| Formula | Space group | Functional | Formation energy [eV per atom] |
|---|---|---|---|
| rhombohedral KRhSe2 | No. 166 | GGA-PBEsol | -0.73 |